Relaxed structures from a DFT study of AlF3 adsorbed on Al-terminated Ni2Al3(10-11)

They can include metastable forms and reference structures, such as a clean host or a free molecule. Learned potentials proposed many of the starting structures, and made any amorphous part.

A slab (Al61F3Ni30), relaxed in rev-vdW-DF2 with the first 50 atoms held:
94
Lattice="11.7163 0 0 -5.5533 10.3166 0 0 0 25" pbc="T T F"
Al 5.361 1.13 6
Al 1.908 3.193 6
Al -1.546 5.256 6
Al 6.716 7.32 6
Al 3.262 9.383 6
Al 2.685 0.572 6.107
Al 8.154 1.882 6.054
Al -0.769 2.635 6.107
Al 4.7 3.946 6.054
Al 7.493 4.698 6.107
Al 1.246 6.009 6.054
Al 4.039 6.762 6.107
Al -2.208 8.072 6.054
Al 0.585 8.825 6.107
Al 6.055 10.136 6.054
Ni 9.837 0.777 7.418
Ni 6.383 2.841 7.418
Ni 2.929 4.904 7.418
Ni -0.524 6.967 7.418
Ni -3.978 9.031 7.418
Ni 7.162 0.221 7.528
Ni 3.708 2.284 7.528
Ni 0.254 4.348 7.528
Ni -3.2 6.411 7.528
Ni 5.063 8.474 7.528
Al 2.598 0.427 8.839
Al -0.856 2.49 8.839
Al 7.407 4.553 8.839
Al 3.953 6.617 8.839
Al 0.499 8.68 8.839
Al 5.391 1.179 8.892
Al 8.184 1.932 8.946
Al 1.937 3.243 8.892
Al 4.73 3.995 8.946
Al -1.517 5.306 8.892
Al 1.276 6.059 8.946
Al 6.746 7.369 8.892
Al -2.178 8.122 8.946
Al 3.292 9.433 8.892
Al 6.085 10.185 8.946
Ni 7.074 0.074 10.257
Ni 3.62 2.138 10.257
Ni 0.166 4.201 10.257
Ni -3.287 6.264 10.257
Ni 4.975 8.328 10.257
Ni 0.945 1.582 10.366
Ni 9.207 3.645 10.366
Ni 5.753 5.708 10.366
Ni 2.299 7.771 10.366
Ni -1.155 9.835 10.366
Al 8.12 1.79 11.646
Al 4.636 3.881 11.642
Al 1.186 5.945 11.649
Al 6.032 10.05 11.647
Al 2.614 0.454 11.736
Al 5.426 1.257 11.687
Al -0.824 2.506 11.716
Al 7.423 4.586 11.701
Al -1.483 5.347 11.743
Al 3.955 6.646 11.718
Al -2.26 7.979 11.659
Al 1.95 3.297 11.766
Al 6.767 7.413 11.762
Al 0.533 8.747 11.788
Al 3.345 9.469 11.754
Ni 6.458 2.95 13.228
Ni 9.11 3.456 13.18
Ni 5.625 5.511 13.21
Ni -1.282 9.637 13.169
Ni 9.904 0.859 13.251
Ni 0.86 1.368 13.275
Ni 2.978 4.994 13.271
Ni -0.5 7.046 13.251
Ni 2.161 7.604 13.258
Ni -3.911 9.094 13.289
Al 5.46 1.072 14.311
Al 8.031 1.664 14.438
Al 4.529 3.602 14.405
Al 7.557 4.791 14.446
Al -1.539 5.215 14.416
Al 1.074 5.739 14.425
Al 6.695 7.287 14.446
Al 3.164 9.424 14.44
Al 5.859 9.809 14.405
Al -0.721 2.69 14.467
Al 1.914 3.17 14.459
Al 4.077 6.865 14.456
Al -2.377 7.765 14.54
Al 2.763 0.58 14.571
Al 0.518 8.783 14.71
F 3.205 0.219 16.355
F -2.197 7.99 16.39
Al -1.002 9.314 16.763
F -0.818 9.475 18.408

A slab (Al61F3Ni30), relaxed in rev-vdW-DF2 with the first 50 atoms held:
94
Lattice="11.7163 0 0 -5.5533 10.3166 0 0 0 25" pbc="T T F"
Al 5.361 1.13 6
Al 1.908 3.193 6
Al -1.546 5.256 6
Al 6.716 7.32 6
Al 3.262 9.383 6
Al 2.685 0.572 6.107
Al 8.154 1.882 6.054
Al -0.769 2.635 6.107
Al 4.7 3.946 6.054
Al 7.493 4.698 6.107
Al 1.246 6.009 6.054
Al 4.039 6.762 6.107
Al -2.208 8.072 6.054
Al 0.585 8.825 6.107
Al 6.055 10.136 6.054
Ni 9.837 0.777 7.418
Ni 6.383 2.841 7.418
Ni 2.929 4.904 7.418
Ni -0.524 6.967 7.418
Ni -3.978 9.031 7.418
Ni 7.162 0.221 7.528
Ni 3.708 2.284 7.528
Ni 0.254 4.348 7.528
Ni -3.2 6.411 7.528
Ni 5.063 8.474 7.528
Al 2.598 0.427 8.839
Al -0.856 2.49 8.839
Al 7.407 4.553 8.839
Al 3.953 6.617 8.839
Al 0.499 8.68 8.839
Al 5.391 1.179 8.892
Al 8.184 1.932 8.946
Al 1.937 3.243 8.892
Al 4.73 3.995 8.946
Al -1.517 5.306 8.892
Al 1.276 6.059 8.946
Al 6.746 7.369 8.892
Al -2.178 8.122 8.946
Al 3.292 9.433 8.892
Al 6.085 10.185 8.946
Ni 7.074 0.074 10.257
Ni 3.62 2.138 10.257
Ni 0.166 4.201 10.257
Ni -3.287 6.264 10.257
Ni 4.975 8.328 10.257
Ni 0.945 1.582 10.366
Ni 9.207 3.645 10.366
Ni 5.753 5.708 10.366
Ni 2.299 7.771 10.366
Ni -1.155 9.835 10.366
Al 8.095 1.814 11.643
Al -2.24 7.987 11.643
Al 6.004 10.051 11.631
Al 2.618 0.459 11.715
Al -0.838 2.522 11.714
Al 1.973 3.303 11.706
Al 4.638 3.859 11.687
Al 7.416 4.577 11.721
Al 1.199 5.913 11.687
Al 3.973 6.651 11.748
Al 0.515 8.698 11.72
Al 5.421 1.224 11.772
Al -1.492 5.353 11.772
Al 6.787 7.409 11.751
Al 3.306 9.488 11.751
Ni 0.817 1.367 13.182
Ni 9.106 3.462 13.196
Ni 2.98 4.988 13.243
Ni 5.655 5.535 13.192
Ni 2.194 7.603 13.193
Ni -1.267 9.659 13.195
Ni 9.873 0.882 13.253
Ni 6.382 2.961 13.33
Ni -0.417 7.023 13.33
Ni -3.903 9.111 13.253
Al 1.895 3.17 14.332
Al 7.959 1.624 14.408
Al 6.756 7.292 14.437
Al -2.341 7.779 14.409
Al 3.221 9.405 14.437
Al 5.853 9.797 14.377
Al 2.691 0.625 14.479
Al 5.269 1.174 14.464
Al -0.723 2.667 14.478
Al 7.57 4.778 14.464
Al -1.464 5.197 14.465
Al 0.621 8.932 14.462
Al 4.553 3.844 14.649
Al 1.228 5.83 14.648
Al 4.119 6.894 14.554
F 4.272 4.234 16.465
F 1.704 5.769 16.465
Al 3.529 5.906 16.794
F 3.641 6.092 18.444

A slab (Al61F3Ni30), relaxed in rev-vdW-DF2 with the first 50 atoms held:
94
Lattice="11.7163 0 0 -5.5533 10.3166 0 0 0 25" pbc="T T F"
Al 5.361 1.13 6
Al 1.908 3.193 6
Al -1.546 5.256 6
Al 6.716 7.32 6
Al 3.262 9.383 6
Al 2.685 0.572 6.107
Al 8.154 1.882 6.054
Al -0.769 2.635 6.107
Al 4.7 3.946 6.054
Al 7.493 4.698 6.107
Al 1.246 6.009 6.054
Al 4.039 6.762 6.107
Al -2.208 8.072 6.054
Al 0.585 8.825 6.107
Al 6.055 10.136 6.054
Ni 9.837 0.777 7.418
Ni 6.383 2.841 7.418
Ni 2.929 4.904 7.418
Ni -0.524 6.967 7.418
Ni -3.978 9.031 7.418
Ni 7.162 0.221 7.528
Ni 3.708 2.284 7.528
Ni 0.254 4.348 7.528
Ni -3.2 6.411 7.528
Ni 5.063 8.474 7.528
Al 2.598 0.427 8.839
Al -0.856 2.49 8.839
Al 7.407 4.553 8.839
Al 3.953 6.617 8.839
Al 0.499 8.68 8.839
Al 5.391 1.179 8.892
Al 8.184 1.932 8.946
Al 1.937 3.243 8.892
Al 4.73 3.995 8.946
Al -1.517 5.306 8.892
Al 1.276 6.059 8.946
Al 6.746 7.369 8.892
Al -2.178 8.122 8.946
Al 3.292 9.433 8.892
Al 6.085 10.185 8.946
Ni 7.074 0.074 10.257
Ni 3.62 2.138 10.257
Ni 0.166 4.201 10.257
Ni -3.287 6.264 10.257
Ni 4.975 8.328 10.257
Ni 0.945 1.582 10.366
Ni 9.207 3.645 10.366
Ni 5.753 5.708 10.366
Ni 2.299 7.771 10.366
Ni -1.155 9.835 10.366
Al -2.254 7.995 11.626
Al 2.614 0.443 11.695
Al 5.428 1.242 11.749
Al 8.107 1.804 11.679
Al -0.848 2.548 11.742
Al 1.965 3.285 11.744
Al 4.654 3.867 11.679
Al 7.394 4.532 11.725
Al -1.495 5.359 11.75
Al 1.198 5.914 11.652
Al 4 6.651 11.742
Al 6.782 7.414 11.75
Al 0.505 8.702 11.695
Al 3.316 9.477 11.744
Al 5.994 10.048 11.652
Ni 0.834 1.434 13.129
Ni 2.222 7.604 13.129
Ni 9.883 0.838 13.247
Ni 2.961 4.972 13.247
Ni -1.298 9.595 13.215
Ni 9.075 3.455 13.263
Ni 5.649 5.502 13.264
Ni -0.444 7.07 13.257
Ni -3.925 9.151 13.257
Ni 6.45 2.952 13.504
Al -2.482 7.613 14.337
Al 2.722 0.744 14.42
Al 5.306 1.037 14.388
Al 1.714 3.261 14.425
Al -1.315 5.145 14.413
Al 7.764 5.152 14.383
Al 6.509 7.47 14.413
Al 0.719 8.938 14.42
Al 3.414 9.245 14.425
Al 8.014 1.407 14.504
Al -0.809 2.572 14.547
Al 4.348 3.595 14.504
Al 1.189 5.899 14.477
Al 4.003 6.697 14.547
Al 5.985 10.033 14.477
Al 6.608 3.217 15.864
F 7.485 4.686 16.266
F 7.712 1.999 16.479
F 5.011 3.612 16.478

A slab (Al61F3Ni30), relaxed in rev-vdW-DF2 with the first 50 atoms held:
94
Lattice="11.7163 0 0 -5.5533 10.3166 0 0 0 25" pbc="T T F"
Al 5.361 1.13 6
Al 1.908 3.193 6
Al -1.546 5.256 6
Al 6.716 7.32 6
Al 3.262 9.383 6
Al 2.685 0.572 6.107
Al 8.154 1.882 6.054
Al -0.769 2.635 6.107
Al 4.7 3.946 6.054
Al 7.493 4.698 6.107
Al 1.246 6.009 6.054
Al 4.039 6.762 6.107
Al -2.208 8.072 6.054
Al 0.585 8.825 6.107
Al 6.055 10.136 6.054
Ni 9.837 0.777 7.418
Ni 6.383 2.841 7.418
Ni 2.929 4.904 7.418
Ni -0.524 6.967 7.418
Ni -3.978 9.031 7.418
Ni 7.162 0.221 7.528
Ni 3.708 2.284 7.528
Ni 0.254 4.348 7.528
Ni -3.2 6.411 7.528
Ni 5.063 8.474 7.528
Al 2.598 0.427 8.839
Al -0.856 2.49 8.839
Al 7.407 4.553 8.839
Al 3.953 6.617 8.839
Al 0.499 8.68 8.839
Al 5.391 1.179 8.892
Al 8.184 1.932 8.946
Al 1.937 3.243 8.892
Al 4.73 3.995 8.946
Al -1.517 5.306 8.892
Al 1.276 6.059 8.946
Al 6.746 7.369 8.892
Al -2.178 8.122 8.946
Al 3.292 9.433 8.892
Al 6.085 10.185 8.946
Ni 7.074 0.074 10.257
Ni 3.62 2.138 10.257
Ni 0.166 4.201 10.257
Ni -3.287 6.264 10.257
Ni 4.975 8.328 10.257
Ni 0.945 1.582 10.366
Ni 9.207 3.645 10.366
Ni 5.753 5.708 10.366
Ni 2.299 7.771 10.366
Ni -1.155 9.835 10.366
Al 8.09 1.822 11.647
Al 1.219 5.926 11.65
Al -2.235 7.985 11.642
Al 5.989 10.062 11.647
Al 2.619 0.457 11.701
Al -0.856 2.526 11.716
Al 1.958 3.292 11.743
Al 4.643 3.855 11.658
Al 7.423 4.58 11.736
Al 6.798 7.436 11.687
Al 0.524 8.696 11.718
Al 5.42 1.219 11.762
Al -1.475 5.343 11.766
Al 3.996 6.679 11.789
Al 3.298 9.497 11.754
Ni 0.824 1.406 13.18
Ni 5.638 5.501 13.171
Ni -3.918 9.148 13.227
Ni -1.268 9.628 13.21
Ni 9.878 0.875 13.25
Ni 6.407 2.929 13.29
Ni 9.058 3.468 13.276
Ni 2.986 4.962 13.251
Ni -0.469 7.052 13.271
Ni 2.217 7.569 13.259
Al 6.617 7.379 14.311
Al 2.735 0.671 14.446
Al 5.341 1.095 14.446
Al 7.958 1.553 14.404
Al 1.866 3.179 14.416
Al 1.089 5.729 14.425
Al -2.43 7.758 14.404
Al 3.345 9.315 14.44
Al 5.921 9.924 14.438
Al -0.745 2.702 14.467
Al 4.507 3.649 14.537
Al -1.571 5.251 14.458
Al 0.659 8.907 14.455
Al 7.463 4.772 14.571
Al 4.033 6.682 14.711
F 4.621 3.918 16.386
F 6.937 4.988 16.354
Al 5.223 5.597 16.764
F 5.282 5.829 18.41

A slab (Al61F3Ni30), relaxed in rev-vdW-DF2 with the first 50 atoms held:
94
Lattice="11.7163 0 0 -5.5533 10.3166 0 0 0 25" pbc="T T F"
Al 5.361 1.13 6
Al 1.908 3.193 6
Al -1.546 5.256 6
Al 6.716 7.32 6
Al 3.262 9.383 6
Al 2.685 0.572 6.107
Al 8.154 1.882 6.054
Al -0.769 2.635 6.107
Al 4.7 3.946 6.054
Al 7.493 4.698 6.107
Al 1.246 6.009 6.054
Al 4.039 6.762 6.107
Al -2.208 8.072 6.054
Al 0.585 8.825 6.107
Al 6.055 10.136 6.054
Ni 9.837 0.777 7.418
Ni 6.383 2.841 7.418
Ni 2.929 4.904 7.418
Ni -0.524 6.967 7.418
Ni -3.978 9.031 7.418
Ni 7.162 0.221 7.528
Ni 3.708 2.284 7.528
Ni 0.254 4.348 7.528
Ni -3.2 6.411 7.528
Ni 5.063 8.474 7.528
Al 2.598 0.427 8.839
Al -0.856 2.49 8.839
Al 7.407 4.553 8.839
Al 3.953 6.617 8.839
Al 0.499 8.68 8.839
Al 5.391 1.179 8.892
Al 8.184 1.932 8.946
Al 1.937 3.243 8.892
Al 4.73 3.995 8.946
Al -1.517 5.306 8.892
Al 1.276 6.059 8.946
Al 6.746 7.369 8.892
Al -2.178 8.122 8.946
Al 3.292 9.433 8.892
Al 6.085 10.185 8.946
Ni 7.074 0.074 10.257
Ni 3.62 2.138 10.257
Ni 0.166 4.201 10.257
Ni -3.287 6.264 10.257
Ni 4.975 8.328 10.257
Ni 0.945 1.582 10.366
Ni 9.207 3.645 10.366
Ni 5.753 5.708 10.366
Ni 2.299 7.771 10.366
Ni -1.155 9.835 10.366
Al 8.102 1.791 11.648
Al 4.647 3.87 11.629
Al 1.192 5.917 11.641
Al -2.238 8 11.629
Al 2.592 0.419 11.745
Al 5.415 1.234 11.747
Al -0.82 2.518 11.729
Al 7.405 4.566 11.691
Al 3.974 6.64 11.711
Al 0.513 8.74 11.735
Al 3.317 9.477 11.74
Al 6.006 10.05 11.688
Al 1.964 3.285 11.752
Al -1.498 5.343 11.753
Al 6.793 7.417 11.777
Ni 9.117 3.477 13.144
Ni 2.178 7.613 13.134
Ni 9.86 0.85 13.239
Ni 0.839 1.381 13.246
Ni 5.601 5.471 13.231
Ni -0.465 7.021 13.216
Ni -1.287 9.641 13.239
Ni 6.452 2.942 13.263
Ni 2.978 5.004 13.256
Ni -3.935 9.153 13.572
Al 4.419 3.474 14.347
Al -2.417 7.554 14.317
Al 5.551 1.022 14.415
Al 1.733 3.304 14.423
Al 7.618 4.838 14.408
Al -1.412 5.133 14.446
Al 6.588 7.257 14.433
Al 3.102 9.421 14.417
Al 2.896 0.916 14.456
Al 8.073 1.738 14.46
Al -0.799 2.598 14.512
Al 1.157 5.867 14.46
Al 4.027 6.884 14.458
Al 0.544 8.769 14.531
Al 5.73 9.898 14.546
Al -3.851 9.281 16.092
F 2.655 0.458 16.282
F 6.238 10.001 16.38
F -3.417 8.279 17.352
